{"formula": "ZrCoGe(001)", "sg": "Pnma", "case": "7.1 Å thick film", "xc": "LDA", "theoretical bandgap energy [eV]": 0.0}
{"formula": "Rh₂Si(100)", "sg": "Pnma", "case": "5.4 Å thick film", "xc": "HSE06", "theoretical bandgap energy [eV]": 0.0}
{"formula": "AuCu₂(110)", "sg": "I4/mmm", "case": "6.5 Å thick film", "xc": "HSE06", "theoretical bandgap energy [eV]": 0.0}
{"formula": "BaNi₂Si(112̄0)", "sg": "P6₃/mmc", "case": "10.0 Å thick film", "xc": "HSE12", "theoretical bandgap energy [eV]": 0.0}
{"formula": "LiAlP2S6", "sg": "C2/c", "xc": "HSE06+D3", "theoretical bandgap energy [eV]": 3.8}
{"formula": "Ag₄CuIn(112̄0)", "sg": "P3m1", "case": "8.8 Å thick film", "xc": "HSE12", "theoretical bandgap energy [eV]": 0.0}
{"formula": "K₄Au₄Se₇S", "sg": "Imm2", "xc": "DD-PBE0", "theoretical bandgap energy [eV]": 1.8}
{"formula": "GdTiO3", "sg": "Pnma", "xc": "r2SCAN+SOC", "theoretical bandgap energy [eV]": 0.0}
{"formula": "WMoSSe₃", "sg": "P2₁/m", "case": "sheet, 1L", "xc": "HSE06+D3", "theoretical bandgap energy [eV]": 2.2}
{"formula": "Co₂Ni₃(110)", "sg": "I4/mmm", "case": "5.2 Å thick film", "xc": "PBEsol", "theoretical bandgap energy [eV]": 0.0}
{"formula": "IrPtSi(110)", "sg": "F4̄3m", "case": "8.0 Å thick film", "xc": "HSE06", "theoretical bandgap energy [eV]": 0.0}
{"formula": "Hf₂TiCrN₄", "sg": "I4̄m2", "xc": "HSE06", "theoretical bandgap energy [eV]": 0.0}
{"formula": "MgZn4Se4Te", "sg": "Imm2", "case": "(010) surface, 6.1 Å film", "xc": "HSE12", "theoretical bandgap energy [eV]": 2.7}
{"formula": "WMoCrC₃(112̄0)", "sg": "P3m1", "case": "8.5 Å thick film", "xc": "HSE06", "theoretical bandgap energy [eV]": 0.0}
{"formula": "TiMo₂S₅Se", "sg": "Cm", "case": "sheet, N = 2 layers", "xc": "HISS", "theoretical bandgap energy [eV]": 0.7}
{"formula": "MoRh₂Co", "sg": "I4/mmm", "xc": "LDA", "theoretical bandgap energy [eV]": 0.0}